First-principles data

A15 GeMo3, (221) surface / DFT-r2SCAN / surface energy γ 2.76 J m-2
Cd2MgO4Zn [Imma, #74] / AMSET without the carriers' screening of phonons (r2SCAN's bands fitted to HSE06's, with spin-orbit coupling) / p-type carrier mobility at 900 K computed with AMSET 2 cm2/V·s / maximum p-type power factor at 900 K from AMSET 16.1 μW/(cm K²) / p-type Seebeck coefficient S (10¹⁹ cm⁻³, 900 K, AMSET) 613 μV/K / maximum p-type thermoelectric figure of merit at 900 K (assumed κL) 1.01 / AMSET hole mobility along the second-best axis at 900 K 2 cm2/V·s / polar optical phonon scattering rate of holes in the pure crystal at 900 K 734.5 per ps
S2Sb2Te [R3m, #160] / r2SCAN's bands fitted to HSE06's (with spin-orbit coupling) / band gap used in the calculation (HSE06 with spin-orbit coupling) 0.47 eV
CuLuO2 [R-3m, #166] / Boltzmann equation in r2SCAN / Wigner coherence term as a fraction of the total lattice thermal conductivity at 300 K (r2SCAN, Boltzmann transport) 0.47 % / r2SCAN anisotropy ratio (max/min) of the lattice thermal conductivity κL at 300 K 1.18 / lattice thermal conductivity along the least conductive direction at 300 K (r2SCAN) 18.57 W/m·K / mean relative phonon linewidth at 300 K (r2SCAN) 1.5 % / Tr(κL)/3 at 300 K from DFT (r2SCAN) and the Boltzmann transport equation 19.66 W/m·K
Be2PtRu [Fm-3m, #225] / r2SCAN+rVV10 / formation energy from the elements -0.51 eV per atom
CuInS5Zn3 [P1, #1] / AMSET without the carriers' screening of phonons (r2SCAN's bands fitted to HSE06's, with spin-orbit coupling) / POP share of the total electron scattering rate at 600 K (pure crystal) 96 % / AMSET peak σS² along the most favourable axis divided by σS² along the least favourable axis at equal n-type doping and 600 K 1.2 / AMSET power factor at 600 K and optimal electron doping along the most favourable axis 4.8 μW/(cm K²) / AMSET n-type conductivity at 600 K for n = 10¹⁹ cm⁻³ 104 S/cm / electron mobility at n = 10¹⁹ cm⁻³ and 600 K (AMSET) 65 cm2/V·s
Ba4GaSn3 [Pmm2, #25] / r2SCAN+rVV10 (remark: the magnetic order is undecided) / total magnetic moment per atom 0.07 μB/atom
O8Sr2Ti3 [C2/m, #12] / DFT-r2SCAN / ρ_calc 4.29 g/cc / signed distance to the hull of all other phases (positive above) 46 meV atom⁻¹ / cohesive energy of the solid 6.48 eV per atom